{"formula": "Cu", "sg": "Fm-3m", "case": "cleavage along a (100) plane decorated with He interstitials, Γ_He = 3.92 nm⁻² (1 per 4 primitive 2D cells), cell charge q = 0, cleaved between atomic planes spaced by 1.79 Å", "xc": "PBEsol on rescaled r2SCAN geometries", "remark": "not checked against measurements", "change in the relaxed work of separation per He atom (its segregation energy from the crystal to the new surface, negative if it embrittles) [eV]": -4.23, "relative change in the relaxed work of separation (from the pure crystal's) [%]": -73.3, "relaxed work of separation (both faces together) [J/m²]": 0.971}
{"formula": "GaN(0001) with 0.75 ML Cl (three per four top-layer Ga atoms)", "case": "one impact of a neutral 25 eV Ar atom, incident normally, aim point 0.1 Å from the uppermost atom, Cl, path passing Cl 2.1 Å above the top at 0.13 Å and Ga at the top at 0.40 Å, slab at 0 K, at the instant the projectile feels the largest force", "xc": "r2SCAN molecular dynamics", "remark": "the total energy wasn't well conserved; one trajectory, not a mean", "kinetic energy of the projectile [eV]": 6.91}
{"formula": "the reaction Mo(PF3)6* → Mo(PF3)5* + PF3* on Si-terminated tetragonal MoSi2(112) precovered with 2.4 Cl per nm²", "case": "1.65 nm² cell", "xc": "harmonic transition-state theory on r2SCAN+rVV10//rev-vdW-DF2", "remark": "the same calculation in rev-vdW-DF2 missed its lab check on clean surfaces' barriers; may be too fast, as any rise to the separated fragments isn't counted", "log10 of the forward rate constant in s⁻¹ (200 °C)": -4.5, "log10 of the forward rate constant in s⁻¹ (300 °C)": -1.3, "log10 of the forward rate constant in s⁻¹ (400 °C)": 0.9, "log10 of the reaction probability per collision from the gas (300 °C, if the layer doesn't block it)": -13.1}
{"formula": "Si substituting for Cu at the coincidence interface of Al-terminated θ-CuAl2(001) with Ta-terminated WC-type TaN(0001)", "case": "one solute atom per 1.08 nm², matched at 3:15 surface cells, rotated by 15°, TaN strained by 0.1% and -3.7%", "xc": "RPBE", "remark": "the same calculation in r2SCAN missed its lab check; an idealized interface, with no sites tried inside the TaN; the fracture surfaces are metastable; a lower, rearranged form isn't counted; may depend strongly on the coverage; the conductor would break within itself first", "Rice-Wang change in the work of separation per solute atom (negative if embrittling) (solute on the CuAl2 fracture surface) [eV]": -0.30}
{"formula": "RuO4 adsorbed on fluorinated bixbyite In2O3(111), with 3.4 bridging F per nm²", "case": "coverage 0.56 per nm², intact", "xc": "r2SCAN+rVV10", "shortest bond from adsorbate Ru to surface O [Å]": 2.40, "shortest bond from adsorbate O to surface In [Å]": 2.32, "largest change in Ru-O bond length on adsorption [Å]": 0.046}
{"formula": "amorphous InGaZnO_x (In/Ga/Zn molar ratio 2/3/1)", "case": "O atom (neighbours Ga at 1.82 Å (which has 3 O), Zn at 1.97 Å (4 O), In at 2.26 Å (6 O); 1.74 Å from the defect) at an O vacancy (charge 0; the missing O was bonded to 1 In, 1 Ga and 1 Zn; nearest metals Ga at 1.4 Å, Zn at 2.0 Å, In at 2.0 Å, In at 3.3 Å and Zn at 3.4 Å), convolved with a 1 eV broadening function, energies calibrated on the observed peak of ZnO", "xc": "r2SCAN with half a core hole", "remark": "not checked against measurements; a learned potential made the glass", "peak cross-section of the O K-edge absorption (1st of 5 peaks) [Mb]": 0.88, "peak cross-section of the O K-edge absorption (2nd of 5 peaks) [Mb]": 0.86, "peak cross-section of the O K-edge absorption (3rd of 5 peaks) [Mb]": 0.94, "peak cross-section of the O K-edge absorption (4th of 5 peaks) [Mb]": 0.74, "peak cross-section of the O K-edge absorption (5th of 5 peaks) [Mb]": 0.47}
{"formula": "the reaction Ru(cymene)(chd)* → Ru(cymene)* + chd* on Ru(0001) precovered with 3.8 NH per nm²", "case": "1.59 nm² cell, chd: 1,3-cyclohexadiene, cymene: p-cymene", "xc": "harmonic transition-state theory on optB88-vdW//rev-vdW-DF2", "remark": "the same calculation in rev-vdW-DF2 missed its lab check on clean surfaces' barriers; the path may rise further; any barrier to entering the layer is left out; only an estimate, as no saddle converged; may be too fast, as any rise to the separated fragments isn't counted", "log10 of the reaction probability per collision from the gas (300 °C, if the layer doesn't block it)": -5.7}
{"formula": "the gas-phase protolysis Sn(CH3)2F2 + HF → Sn(CH3)F3 + CH4", "xc": "PW6B95-D3(BJ)//ωB97X-D3(BJ)", "reaction enthalpy at 298 K [kJ/mol]": -64.3}
{"formula": "TiC", "sg": "Fm-3m", "case": "S trapped at a vacancy of Ti, S next to 5 Ti and 6 C, host C displaced off the lattice sites, including the vacancy's formation, S taken from H2S with release of H2, removed Ti referred to the pure element", "xc": "DFT (r2SCAN)", "remark": "not checked against measurements", "solution energy (without zero-point energy) [eV]": 6.08, "solution energy (with zero-point energy) [eV]": 6.02}
{"formula": "α-cristobalite SiO2(101) with 4.9 F per nm²", "case": "N atom (bonded to 2 C and Zr, and to Si of the surface) of intact adsorbed Zr(NMe2)4, coverage 0.61 per nm²", "xc": "r2SCAN+rVV10", "remark": "at best metastable, as a reacted form is lower", "bond length N-C [Å]": 1.48, "bond length N-Zr [Å]": 2.33, "bond length N-Si (to the surface) [Å]": 1.85, "height above the adsorbate-free surface's top heavy atom [Å]": 0.3}
{"formula": "gaseous Si(OtBu)3", "case": "name: tris(tert-butoxo)silicon", "xc": "binary-encounter-Bethe (BEB) theory on G0W0 levels//ωB97X-D3(BJ)", "remark": "not checked against measurements", "electron-impact ionization rate coefficient (Maxwellian electrons, kT = 2 eV) [m³/s]": 9.4e-16, "electron-impact ionization rate coefficient (Maxwellian electrons, kT = 3 eV) [m³/s]": 7.6e-15, "electron-impact ionization rate coefficient (Maxwellian electrons, kT = 5 eV) [m³/s]": 5.2e-14, "electron-impact ionization rate coefficient (Maxwellian electrons, kT = 10 eV) [m³/s]": 2.9e-13}
{"formula": "the reaction SiCl* + H* → HCl* + Si* on Co/Si-terminated CoSi2(110)", "xc": "rev-vdW-DF2", "remark": "not checked against measurements", "reaction energy (each species adsorbed separately) [eV]": 1.51}